1. PbCd3Se2TeS (Fmm2, orthorhombic): DFT (PBEsol) (remark: doubtful: the cell and its end members may not have kept one structure) energy of mixing ΔE_mix (reference states: PbCd3Se2Te2 and PbCd3Se2S2, both in space group Pmm2) -2.735 meV per atom